| formula | space group | system | theory | remark | result |
|---|---|---|---|---|---|
| Ba2SnS4 | P21/c | holes | HSE06 + SOC | - | maximum PF/τ at 300 K 7.7 ×10¹⁰ W/(m K² s); maximum PF/τ at 600 K 7.5 ×10¹⁰ W/(m K² s); maximum PF/τ at 900 K 6.8 ×10¹⁰ W/(m K² s) |
| Tm2O2(CN2) | No. 164 | holes | HSE06 hybrid DFT | - | maximum PF/τ at 300 K 19 ×10¹⁰ W/(m K² s); maximum PF/τ at 600 K 37 ×10¹⁰ W/(m K² s); maximum PF/τ at 900 K 51 ×10¹⁰ W/(m K² s) |
| clinosafflorite (CoAs2) | - | electrons | HSE06 + SOC | - | highest power factor normalised by the relaxation time at 300 K with a Seebeck coefficient of magnitude no less than 100 microvolts per K 31 ×10¹⁰ W/(m K² s) |
| MgZr4O9 | No. 12 | electrons | HSE06 + SOC | - | maximum PF/τ at 300 K 4.3 ×10¹⁰ W/(m K² s); maximum PF/τ at 600 K 6.7 ×10¹⁰ W/(m K² s); maximum PF/τ at 900 K 7.9 ×10¹⁰ W/(m K² s) |
| ZnInGaTeSe3 | No. 1 | holes | r2SCAN + SOC | - | highest power factor normalised by the relaxation time at 300 K with a Seebeck coefficient of magnitude no less than 100 microvolts per K 5.8 ×10¹⁰ W/(m K² s) |
| La2TeO6 | No. 19 | holes | r2SCAN + SOC | The holes are so heavy that they may hop rather than move in bands, which the calculation assumes | maximum PF/τ at 300 K 6.9 ×10¹⁰ W/(m K² s); maximum PF/τ at 600 K 6.5 ×10¹⁰ W/(m K² s); maximum PF/τ at 900 K 6.4 ×10¹⁰ W/(m K² s) |
| Ag2HgGeTe3S | Cm | electrons | r2SCAN + SOC | The undoped crystal's own electrons and holes change the coefficient by 10 μV/K or more up to 10¹⁸ per cm³ at 600 K and up to 10¹⁹ at 900 K, and the second set's often at heavier doping and lower temperature too. Those values hang on the gap, and on giving electrons and holes the same relaxation time. r2SCAN usually makes a gap too narrow. HSE06 gives these bands a gap of 0.62 eV | maximum PF/τ at 300 K 6.2 ×10¹⁰ W/(m K² s); maximum PF/τ at 600 K 21 ×10¹⁰ W/(m K² s); maximum PF/τ at 900 K 36 ×10¹⁰ W/(m K² s) |
| TbBi | Fm-3m | electrons | r2SCAN + SOC | The undoped crystal's own electrons and holes change the coefficient by 10 μV/K or more up to 10²¹ per cm³ at 300 K, up to 10²¹ at 600 K and up to 10²¹ at 900 K, and the second set's often at heavier doping and lower temperature too. Those values hang on the overlap, and on giving electrons and holes the same relaxation time. r2SCAN can close a real gap. In the DFT code and without spin-orbit coupling, HSE06 gives these bands no gap | maximum PF/τ at 300 K 1.3 ×10¹⁰ W/(m K² s); maximum PF/τ at 600 K 4.9 ×10¹⁰ W/(m K² s); maximum PF/τ at 900 K 10 ×10¹⁰ W/(m K² s) |